{"compound": "BaSrScNbO6", "space_group": "Cm", "system": "+0.5% biaxial strain in the (001) plane", "method": "PET-MAD-S 1.6 (machine-learned potential)", "energy relative to the unstrained cell [meV/atom]": 0.587, "mean in-plane stress, positive in tension [GPa]": 1.401}
{"compound": "Cu3VS3Se", "space_group": "No. 160", "system": "uniaxial strain ∥ [11-20]: +1.5%, transverse dimensions constant", "method": "DFT (PBEsol)", "energy relative to the unstrained cell [meV/atom]": 1.078, "uniaxial stress, positive in tension [GPa]": 1.183}
{"compound": "Fr2BaSrF6", "space_group": "No. 225", "system": "-1% biaxial strain parallel to (111)", "method": "PET-MAD-S 1.6 (machine-learned potential)", "energy relative to the unstrained cell [meV/atom]": 0.298, "mean in-plane stress, positive in tension [GPa]": -0.266}
{"compound": "pyrite-type stannic oxide", "system": "[110]–[001] shear strain: +2.25%", "method": "PET-MAD-S 1.6 (machine-learned potential)", "energy relative to the unstrained cell [meV/atom]": 2.124, "shear stress [GPa]": 2.758}